DFT results

| Compound | Space group | Theory | Remark | Average electron effective mass [m_e] |
|---|---|---|---|---|
| LaBiO4 | C2/c | r²SCAN | - | 0.42 |
| Ag2In2TeSe3 | C2 | HSE | - | 0.09 |
| Lu2CN2O2 | P6_3/mmc | r²SCAN | - | 0.62 |
| Pb2CdS2Se | P-3m1 | GLLB-SC | - | 0.28 |
| PbCd5Te2S4 | P1 | LDA | - | 0.23 |
| BaPbSe2 | P4/mmm | GGA-PBEsol | - | 0.15 |
| CsRb2BiF6 | R3 | HSEsol | - | 1.30 |
| BeZn3STe3 | R3m | r²SCAN | - | 0.21 |
| Cs3KH4O4 | P1 | LDA | - | 0.37 |
| CaZn3SSe3 | P3m1 | SCAN+rVV10 | doubtful: the cell isn't fully relaxed | 0.17 |
| NiRe2O8 | P-3m1 | r2SCAN+rVV10 | doubtful | 4.51 |
| Li2PbF6 | P-31m | HSE | - | 0.86 |
| ScNbO4 | Pnc2 | GGA-PBEsol | - | 2.26 |
| SrCu2GeS2Se2 | C2 | GGA-PBEsol | - | 0.38 |
| SrCdOTe | P6_3mc | r2SCAN+D3(BJ)-ATM | - | 0.22 |
| Rb2PdF6 | P-3m1 | GGA-PBEsol | doubtful | 3.84 |
| RbTl2NbSe4 | I-42m | LDA | - | 1.00 |
| BaBiAsO6 | P312 | GGA-PBEsol | - | 0.47 |
| half-Heusler TiIrAs | - | LDA | - | 0.57 |
| Mg3Cd2HgS6 | P3m1 | vdW-DF | - | 0.20 |
| KRbCdZn2Se4 | Cm | GGA-PBEsol | - | 0.18 |
| ScInN2 | Pmmn | WC | - | 0.82 |
| Li2NbBiO6 | R-3 | GGA-PBEsol | - | 0.70 |
| BeCd3SeTe3 | R3m | HSE | - | 0.15 |
| Cd5S4Te | R3m | HSE | - | 0.14 |
| BeZn2S3 | P3m1 | AK13 | - | 0.36 |
| BaSc2S2Se2 | Cccm | r²SCAN | - | 0.96 |
| Pb4SSe2Te | R3m | GGA-PBEsol | - | 0.37 |
| AgCuCdGeS4 | I-4 | SOGGA | - | 0.08 |
| Cs3RbAuBr3 | Amm2 | r2SCAN+D4 | doubtful | 1.19 |
| Sr2MgSb2 | Cmc2_1 | r2SCAN+rVV10 | - | 0.30 |
| KIrSe2 | R-3m | GAM | - | 0.33 |